{"compound": "Na3SbO4", "space_group": "P2/c", "method": "r2SCAN", "proportion of κ_L due to wave-like phonon tunnelling at 300 K (Boltzmann equation, r2SCAN) [%]": 11, "max/min LTC anisotropy at 300 K (DFT-r2SCAN + BTE)": 1.55, "smallest principal value of the lattice thermal conductivity tensor at 300 K from the Boltzmann transport equation with r²SCAN [W/mK]": 2.67, "r2SCAN average phonon linewidth-to-frequency ratio at 300 K [%]": 2.9, "LTC in the direction of easiest heat flow at 300 K from the phonon Boltzmann equation at the r2SCAN level [W/mK]": 4.15, "mean free path above which phonons carry half of the heat at 300 K (Boltzmann transport, r²SCAN) [nm]": 21.7}
{"compound": "K2AgBi", "space_group": "Cmcm", "method": "r2SCAN+rVV10", "ε(0)": 12}
{"compound": "KNaTe", "space_group": "P4/nmm", "method": "r2SCAN+rVV10, Reuss's bound at 300 K", "K_R (300 K, r2SCAN+rVV10) [GPa]": 17.3}
{"compound": "Li6PCl3", "space_group": "P-6m2", "method": "r2SCAN", "E_f [eV/atom]": -1.5}
{"compound": "MgAl2S4", "space_group": "I-4", "method": "r2SCAN", "crystallographic density D_x [g/cm3]": 2.21, "energy relative to the most stable decomposition products [meV/atom]": 6, "E_coh per atom [eV/atom]": 4.35}
{"compound": "GaAlSb2", "space_group": "P3m1", "method": "r2SCAN", "magnetization M [μ_B/atom]": 0.0}
{"compound": "Os2AgAu2Al3", "space_group": "P4mm", "method": "r2SCAN", "minimum eigenvalue of the electron-phonon resistivity tensor ρ_e-ph at 300 K [μΩ-cm]": 8.48, "resistivity anisotropy ρ_max/ρ_min": 3.72, "phonon-limited resistivity at 77 K from the Ziman formula (r2SCAN) [μΩ-cm]": 2.02, "phonon-limited temperature coefficient of resistivity α (r2SCAN, 300 K) [% per K]": 0.361, "electron transport lifetime τ_tr at 300 K (Drude model, r2SCAN) [fs]": 14.5, "intraband plasma energy at the r2SCAN level [eV]": 5.48}
{"compound": "ZnP2S3", "space_group": "P3", "method": "r2SCAN+rVV10 with independent particles and HSE06's gap, at long wavelengths", "independent-particle birefringence Δn in the long-wavelength limit": 0.251, "zero-frequency IPA refractive index n(0)": 2.37}
{"compound": "KMgCl3", "space_group": "P4/mbm", "method": "r2SCAN+rVV10", "volume per atom [Å³/atom]": 24}
{"compound": "NaSc(SO4)2", "space_group": "C2/m", "method": "r2SCAN+rVV10", "crystallographic density D_x [g/cm3]": 2.85, "energy relative to the most stable decomposition products [meV/atom]": -7, "E_coh per atom [eV/atom]": 5.06}
{"compound": "Ca3Al4Si4", "space_group": "Immm", "method": "r2SCAN, for the best-conducting or the mean polarisation", "lowest plasmon resonance energy (max-conductivity or avg. polarization) [eV]": 14.58}
{"compound": "RbNaTa2O6", "space_group": "Amm2", "method": "r2SCAN", "crystallographic density D_x [g/cm3]": 7.39, "energy relative to the most stable decomposition products [meV/atom]": 23, "E_coh per atom [eV/atom]": 6.33}
{"compound": "Ir4Te7Se", "space_group": "P3m1", "method": "r2SCAN+rVV10", "magnetization M [μ_B/atom]": 0.0}
{"compound": "BiAuTe", "space_group": "P3m1", "method": "r2SCAN+D4", "volume per atom [Å³/atom]": 27}
{"compound": "RbICl2", "space_group": "P21/c", "method": "r2SCAN+rVV10", "electron DOS mass [m0]": 2.92, "m*_e along the lightest axis [m0]": 1.01, "electron effective mass in the heaviest direction [m0]": 5.76, "energy of the next band above the CBM at the same k-point, relative to the CBM [eV]": 0.32, "hole DOS mass [m0]": 2.80, "effective hole mass m_h* along the direction of smallest mass [m0]": 1.46}
{"compound": "KPtSbO4", "space_group": "Pnma", "system": "temperature: 300", "method": "Boltzmann equation in PET-MAD, on a structure that the potential relaxed and DFT didn't", "average κ_L at 300 K (MLIP, BTE) [W/mK]": 4.59, "lattice thermal conductivity (LTC) along the highest-LTC direction, MLFF-based BTE, 300 K [W/mK]": 9.98, "κ_L along the lowest-κ direction at 300 K (MLIP, BTE) [W/mK]": 0.75, "κ_ph anisotropy ratio (max/min, 300 K, MLFF + BTE)": 13.32, "MLIP-BTE average κ_lat at 300 K with no isotope scattering [W/mK]": 4.70, "mean relative phonon linewidth at 300 K (BTE, machine-learning potential) [%]": 2.3}